Calculated properties

1. Ruddlesden–Popper (RP) compound Sr₃Hf₂O₇, fully relaxed: PBEsol (remark: not checked against measurements) energy relative to 2 perovskite SrHfO3 + 1 rock-salt SrO 62.0 meV per formula unit